Th_Ir substitutional defect at the Σ5(310)[001] STGB in fcc Ir, uniaxial tensile strain along the GB normal at 0 K with fixed transverse dimensions, one thorium atom per 0.23 nm² of GB, bicrystal of 44 sites, 3.9 Å wide at its narrowest, 14 Å between GBs, strain measured from the undoped bicrystal's length; r2SCAN (remark: a rearranged structure's, as its atoms slid first); distance between the Ir-Ir neighbours that the load stretches most (at the highest stress): 3.80 Å; radius of the largest void, to the nearest nucleus (at the highest stress): 2.4 Å; largest lateral slip between neighbouring atoms (at the highest stress): 0.6 Å